First-principles data

Co$_{8}$Mo$_{2}$NbTa [P3m1]
functional: r2SCAN
remark: doubtful
volume: 12.6 Å³ per atom

CuHgO2 [P3m1]
functional: PBEsol
volume: 13.6 Å³ per atom

CoPt$_{8}$Fe$_{7}$ [Cmmm]
functional: PBEsol
volume: 13.3 Å³ per atom

MnRu3 [P4/mmm]
functional: PBEsol
remark: doubtful
volume: 12.7 Å³ per atom